First-principles data

Formula  Case  Functional  Remark  Log10 of the net rate per site in s⁻¹, ignoring competing reactions (150 °C)  Log10 of the net rate per site in s⁻¹, ignoring competing reactions (250 °C)  Log10 of the net rate per site in s⁻¹, ignoring competing reactions (350 °C)
methylated amorphous SiO2 (a model of SiOCH), with 2.8 Si-CH3 and 1.4 OH per nm²  reaction O-H* + Ru(EtCp)2 → O-Ru(EtCp)* + EtCpH (Ru(EtCp)2 = bis(ethylcyclopentadienyl)ruthenium) at a full inhibitor layer of (dimethylamino)trimethylsilane (bound by SiMe3(NMe2) + H* → SiC3H9* + C2H7N; 0.7 per nm²), 1.45 nm² cell, gas at 10 Pa  transition-state theory on HSE06-D3(BJ)//r2SCAN+rVV10  not checked against measurements; one patch of a glass that a learned potential made; the slab may have a lower form; with estimated vibrations  -24.8  -19.5  -16.2